Simulation summary

When CoNiCuAl3 (Pm) is calculated with GGA-PBE, the net magnetic moment μ is 0.10 μB/atom.
Experiment gives PbTiO3 (tetragonal perovskite, P4mm) a bulk modulus of 85.7 GPa (X-ray diffraction). When cubic lead titanium oxide is calculated with BLYP, the bulk modulus is 168 GPa.
When rocksalt vanadium(II) oxide (#225) is calculated with r2SCAN+rVV10, the density of states N(E) averaged over approximately EF ± 0.2 eV is 1.155 states/eV per atom and the mean Fermi velocity ⟨vF⟩ is 4.240 10⁵ m/s.
When Fe3Co10Pd (P3m1) is calculated with SevenNet-l3i5 (machine-learned potential), the formation energy from the elements is 0.08 eV/atom.
When HfSiC2 (P63mc) (+1.5% biaxial strain in the (10-10) plane, other dimensions held) is calculated with GGA-PBEsol, the calculated direct gap Eg,dir is 1.034 eV.
We ran r²SCAN on KNaBr2 (P-3m1) and found that its formation energy from the elements is -1.95 eV/atom.
We ran GGA-PBE on InWO₃ (#221) (remark: doubtful) and found that its density of states N(E) averaged over approximately EF ± 0.2 eV is 0.239 states/eV per atom.
As measured, GaN (P63mc) has a band gap of 3.5 eV (bulk). When gallium(III) nitride is calculated with GW (G0W0@LDA), the calculated energy band gap is 2.93 eV.
We ran GGA-PBEsol on YPt₂InP (#129) (at 15 gigapascals) and found that its volume strain εV is -8.713 %.
We ran PBE+D3(BJ) on ordered Mg₀.₅Zn₀.₅O (#8) (Cm configuration, 50% heteroatomic pairs) (remark: doubtful: it includes the strain energy of another functional's geometry) and found that its E − E(Cm order, 56% unlike pairs) is 0.451 meV per atom.
When LiLaTi2O6 (P4/mmm) is calculated with MACE-MPA-0 (machine-learned potential), the c44 is 72.87 GPa.
When Pb₂CoHgO₄ (#123) is calculated with r²SCAN (remark: doubtful: it includes the strain energy of another functional's geometry), the formation energy from the elements is -0.88 eV/atom.